Crystal  Space group  System  Functional  Remark  Result  experiment
Co4Ga3Ge  Im-3m  -  r²SCAN, from the Fermi surface  -  mean plasma frequency 4.57 eV  -
La<sub>2</sub>Cu<sub>2</sub>Ga(0 1 0) surface  Cmmm, no. 65  -  r²SCAN  -  surface formation energy 1.0 J/m²  -
KCuTiTe<sub>3</sub>  Cmcm, no. 63  -  r²SCAN+rVV10  -  maximum local magnetic moment 0.22 Bohr magnetons; saturation magnetization 0.00 T; magnitude of the spin polarisation of the Fermi-level density of states 0.00 %; min(E<sub>non</sub>-FM) − E<sub>FM</sub> -4 meV per magnetic atom  -
SrZnAl(0 0 1) surface  C2/m, no. 12  -  RPBE  -  hydrogen adsorption energy calculated with the RPBE functional -0.34 eV; nitrogen adsorption energy calculated with the RPBE functional -0.83 eV; RPBE adsorption energy of H relative to that of N 0.48 eV  -
DyTl(3 2 1) surface  Pm-3m, no. 221  -  r²SCAN  -  surface formation energy 0.9 J/m²  -
BaV4O10  P-1  -  r²SCAN+U  -  shear modulus G 42 GPa; Young's modulus E 110 GPa  -
Y<sub>12</sub>Bi<sub>3</sub>AsO<sub>28</sub>  C2/m, no. 12  -  r²SCANh  -  heat of formation -3.0 eV per atom  -
Cu<sub>2</sub>ZnSiTeSe<sub>3</sub>  Cm, no. 8  -  r²SCAN+rVV10  -  density ρ 5.49 g/cc; decomposition energy (negative if stable) 28 meV atom⁻¹; E<sub>coh</sub> 3.56 eV per atom  -
La<sub>2</sub>Sc<sub>3</sub>Ga<sub>4</sub>(2 0 -1) surface  P2<sub>1</sub>/c, no. 14  -  r²SCAN+rVV10  -  surface formation energy 1.4 J/m²  -
La<sub>2</sub>Sn<sub>2</sub>O<sub>7</sub> (lanthanum stannate)  Fd-3m, no. 227  -  an optimally tuned hybrid with spin-orbit coupling  -  computed bandgap 5.0 eV  band gap 4.3 eV (pyrochlore)
NaTaO<sub>3</sub> (sodium metatantalate)  Pnma, no. 62  -  r²SCAN  -  computed bandgap 2.8 eV  band gap 4.1 eV (orthorhombic, direct)
ζ-diniobium pentoxide  -  selenium interstitial defect  r²SCAN, against HSE06's band edges  -  acceptor energy level E<sub>A</sub> measured from the top of the valence band 3.78 eV; ionisation energy of the defect's deepest level with respect to the closer band edge 1.80 eV  -
Ba8PbGe7O24  P1  -  HSE06  -  computed bandgap 4.2 eV  -
MgCdS2  I-42d  (110) surface  band alignment in G0W0 (on r²SCAN's bands)  -  ionization energy (G0W0) 7.73 eV; G0W0 electron affinity of the most stable surface 3.87 eV  -
BaMgF<sub>4</sub> (barium magnesium tetrafluoride)  Cmc2<sub>1</sub>, no. 36  -  HSE06  -  net spin moment 0.0 Bohr magnetons per atom  -
WTc<sub>2</sub>Si(2 2 1) surface  Fm-3m, no. 225  -  r²SCAN  -  work function φ 4.4 eV  -
GdTe<sub>2</sub> (gadolinium ditelluride)  P4/nmm, no. 129  (1 1 0)-oriented surface  r²SCAN  -  surface formation energy 0.4 J/m²  -
Ti<sub>5</sub>VFe<sub>4</sub>  P4/mmm, no. 123  -  r²SCAN  -  bulk modulus 177 GPa  -
scheelite-type terbium orthotantalate  -  -  r²SCAN  4f moments left out  net spin moment 0.0 Bohr magnetons per atom  -
SrHfO<sub>3</sub> (strontium hafnium oxide)  Pnma, no. 62  -  r²SCAN  -  heat of formation -3.7 eV per atom  formation enthalpy -426.26 kcal/mol (298 K)
Tb2FeCo3  R-3m  -  r²SCAN  -  spin polarization of the current (negative for minority spin) 3 %; minimum plasma frequency over all directions 3.31 eV; intraband plasma frequency maximised over crystal directions 3.37 eV; ρλ product 17.8 10⁻¹⁶ Ω m²; best-axis ρλ product 16.5 10⁻¹⁶ Ω m²; (ρλ)_max (worst axis) 18.5 10⁻¹⁶ Ω m²  -
CdBeS2  I-42d  -  the study of doping limits (r²SCAN, against HSE06's band edges)  -  p-type doping limit above the VBM -0.13 eV; upper limit of the Fermi level under n-type doping, measured down from the CBM 0.43 eV; larger of the n-type and p-type doping limits 0.43 eV  -
Pr6ZnN4  Cmcm  -  r²SCAN  -  shear modulus G 49 GPa; Young's modulus E 123 GPa  -
Zr<sub>2</sub>Ni<sub>2</sub>Si<sub>3</sub>  Cmcm, no. 63  compare: mixture  PBEsol against the same mixture relaxed again  -  formation energy with respect to competing phases (PBEsol) 42 meV atom⁻¹  -
RbZr2(AsO4)3  R-3c  -  r²SCAN  -  volume per atom 17 Å³ per atom  -
Mn3Fe5  Cmmm  -  r²SCAN  -  density ρ 7.47 g/cc; decomposition energy (negative if stable) 83 meV atom⁻¹; E<sub>coh</sub> 4.04 eV per atom; total DOS at the Fermi energy 0.63 per eV per atom  -
Li12Cd6In  R-3  (0001) surface  r²SCAN  on (0001), with the saddle 0.54 eV below the gas  E<sub>a</sub>(H<sub>2</sub>O(g) dissociative adsorption, r2SCAN) 0.00 eV  -
CoPt2  I4/mmm  -  r²SCAN  -  lowest antisite pair formation energy 0.56 eV  -
Ag2PbGeS4  Ama2  -  r²SCAN  -  volume per atom 23 Å³ per atom  -
half-Heusler LiGaSn(2 1 0) surface  F-43m, no. 216  -  r²SCAN  -  surface formation energy 0.8 J/m²  -
Li<sub>2</sub>BaAs  P4/nmm, no. 129  -  r²SCAN+rVV10  -  density ρ 3.48 g/cc; decomposition energy (negative if stable) 55 meV atom⁻¹; E<sub>coh</sub> 2.97 eV per atom; total DOS at the Fermi energy 0.23 per eV per atom  -
ThW<sub>2</sub>SiC  Cmcm, no. 63  -  r²SCAN  -  density ρ 12.59 g/cc; decomposition energy (negative if stable) -36 meV atom⁻¹; E<sub>coh</sub> 7.26 eV per atom; total DOS at the Fermi energy 0.36 per eV per atom  -